DFT results

Q: What does MACE-MPA-0 (machine-learned potential) give for PTaO4 (space group Cmmm)?
A: The shear modulus (Hill average) is 93.21 GPa, the Young's modulus (Hill average) is 227.7 GPa, the Poisson's ratio (Hill average) is 0.222, the longitudinal speed of sound in a polycrystal is 5.927 km/s, the transverse speed of sound in a polycrystal is 3.545 km/s and the elastic Debye temperature is 536.9 K.

Task: estimate the PBEsol result for monoclinic Ti₅NbN₆ (space group C2/m) ((001)-plane biaxial strain: +3%).
Answer: longest distance from Nb to its first shell of neighbours 2.210 Å and strain normal to the (001) plane -1.674 %

Task: estimate the PET-OMAD-S (machine-learned potential) result for tetragonal ordered Cs₃Cd₀.₅Zn₀.₅Br₅ (space group I4̄2m).
Answer: elastic constant C44 9.05 GPa, Poisson's ratio (Hill average) 0.264, longitudinal speed of sound in a polycrystal 2.126 km/s, transverse speed of sound in a polycrystal 1.203 km/s and elastic Debye temperature 118.0 K

Q: What does HSE06@PBE give for tetragonal ordered Mg₀.₅Zn₀.₅O (space group P4/mmm) ((100)-plane biaxial strain: -0.75%)?
A: The computed band gap is 3.29 eV.
As measured, Mg0.5Zn0.5O (alloy) has a band gap of 4.5 eV (film, metastable solid solution).